Task: estimate the HSE06 result for LiY2CuSe4 (space group Pm).
Answer: magnetization M 0.00 Bohr magnetons per atom

Q: What does r²SCAN+rVV10 give for La2AuP2O (space group C2/m)?
A: The magnetization M is 0.00 Bohr magnetons per atom.

Task: estimate the r²SCAN+rVV10 result for AuBrF (space group Ibam).
Answer: magnetization M 0.00 Bohr magnetons per atom

Q: What does r2SCAN give for HoAgSe2 (space group R3m) (remark: 4f moments left out)?
A: The magnetization M is 0.00 Bohr magnetons per atom.

Q: What does r2SCAN give for Lu6Mn2Fe (space group P-62m)?
A: The magnetization M is 0.58 Bohr magnetons per atom.

Task: estimate the r²SCAN+rVV10 result for Sr3Ni4Pt2Zn6 (space group I4/mmm).
Answer: magnetization M 0.00 Bohr magnetons per atom

Q: What does r²SCAN+rVV10 give for Fr2CsAgAt4 (space group I-42m)?
A: The magnetization M is 0.00 Bohr magnetons per atom.

Q: What does HSEsol give for NaCuGa2Te4 (space group I-4)?
A: The magnetization M is 0.00 Bohr magnetons per atom.

Task: estimate the r²SCAN+rVV10 result for B1 lanthanum monotelluride.
Answer: magnetization M 0.00 Bohr magnetons per atom

Task: estimate the PBE result for buetschliite-type K2Mn(SeO3)2.
Answer: magnetization M 0.00 Bohr magnetons per atom

Task: estimate the r²SCAN+rVV10 result for PbBiF5 (space group P4/nmm).
Answer: magnetization M 0.00 Bohr magnetons per atom

Q: What does r2SCAN give for Fe2AsS3 (space group Pm)?
A: The magnetization M is 0.00 Bohr magnetons per atom.